First-principles data

Task: estimate the GGA-PBEsol result for monoclinic Au3 La2 Pd2 (No. 12).
Answer: volume 20.9 Å³ per atom

Q: What does r2SCAN meta-GGA give for rhombohedral B1 Ga4 N1 P4 (No. 160)?
A: The unit-cell edge length a is 3.603 angstrom, the c is 44.46 angstrom, the crystal density is 4.262 g/cm^3 and the average nearest-neighbor distance ⟨dNN⟩ is 2.125 angstrom.

Task: estimate the r²SCAN+rVV10 result for trigonal Nb1 S7 Se1 W3 (No. 156) (at 4 GPa).
Answer: N(E) within ~0.4 eV of EF 0.201 states/eV per atom

Q: What does GGA-PBEsol give for tetragonal Fe1 Hf1 Ni1 Si2 (No. 119)?
A: The K0 is 200 GPa.